Calculated properties

* rock-salt lead polonide: GW (G₀W₀@r²SCAN) computed E_gap 0.71 eV
* Li3IrH6 [Pnma]: r2SCAN meta-GGA pressure derivative of the band gap -28.4 meV/GPa, computed change in band gap per unit volumetric strain 1.13 eV, computed direct-gap volume deformation potential aV -0.37 eV, bulk modulus under hydrostatic loading 39.9 GPa
* NiRh2B2 [No. 15]: r2SCAN meta-GGA elastic modulus c11 392 GPa, elastic modulus c12 189 GPa, elastic modulus c13 200 GPa, elastic modulus c22 229 GPa, elastic modulus c23 278 GPa, elastic modulus c33 418 GPa
* Co3RhPt4 [No. 51]: r2SCAN meta-GGA μ_0M_s 0.91 T, spin polarization of the density of states at the Fermi level -41 %
* Mn3NiP2 [Pmc21]: r2SCAN meta-GGA mean atomic volume 12.7 Å^3/atom
* U2Os3Si5 [No. 15]: r2SCAN meta-GGA DOS at the Fermi level 0.49 per eV per atom
* K3NaZr2O6 [No. 12]: r2SCAN meta-GGA shortest Zr–O bond length 2.13 angstrom, shortest Na–O bond length 2.41 angstrom, shortest K–O bond length 2.57 angstrom
* NH4VO2(SO4)·3H2O [P21]: r²SCAN+rVV10 shifted to the HSE06 gap refractive index at 589 nm in a direction 3° from the a axis 1.66, b-axis refractive index at 589 nm 1.69, refractive index at 589 nm for light polarized nearly perpendicular to the ab plane 1.79